{"formula": "SiO2 (amorphous, OH surface density 4.1/nm²)", "case": "etch step (*O)SiF3 + HCOOH(g) → *OH + SiF3(OCHO)(g) (HCOOH breaking the last Si-O back bond; once the site has reacted with 2 HF), initial d(Si-F) = 1.56, 1.57, 1.57 Å and d(Si-O) = 1.60 Å at the reacting Si, 1.60 Å bond broken, cell area 1.45 nm²", "xc": "HSE06-D3(BJ)//r2SCAN+rVV10 with a ωB97M-V cluster correction", "remark": "r2SCAN+rVV10 missed its lab check on barriers; a better way to the gas may need less; a higher saddle may lie on the way; one patch of a glass that a learned potential made; one site of one small amorphous model; the saddle covers only a later part of the step; the surface is metastable, as it has a lower form", "max(E_later − E_earlier) over all pairs of states on the reaction pathway, desorption included [eV]": 1.23}